## LiPd₇ (Fm-3m)
r2SCAN meta-GGA results
magnetization: 0.16 T
spin polarisation P(EF): -21 %

## V₂AuC (P6₃/mmc)
r2SCAN meta-GGA results
E_form: -0.4 eV/atom

## Y₂PdSn (Amm2)
r2SCAN meta-GGA results
E_form: -0.9 eV/atom

## SrIr₄Ga₂Ge₄ (I-42m)
r2SCAN meta-GGA results
VB1–VB2 splitting: 0.66 eV